{"compound": "m-HfO₂", "system": "Ca_{Hf}–Zr_{Hf} center, defect charge -1, electron spin 1/2, point symmetry ~C1", "method": "DD-PBE0 on HSE06 geometries", "remark": "this charge is never the stable one", "net spin on all the Ca atoms [electrons]": 0.01, "net spin on all the Hf atoms [electrons]": -0.02, "net spin on all the O atoms [electrons]": 1.01, "net spin on all the Zr atoms [electrons]": 0.00}